DFT results

At the r2SCAN with HSE06's shift level, a-Ge25Sb20In16Se39 (remark: a learned potential made the glass; this method failed a lab check: Tauc gap, between like materials) shows a theoretical Tauc optical gap of 0.431 eV.